hexagonal Na<sub>3</sub>Sb, substitutional Zn on the Na site (11-fold site), 1-in-18 replacement; PBEsol; average of the 11 shortest interatomic distances from the doping site 3.352 Å; volume change per atom -0.921 %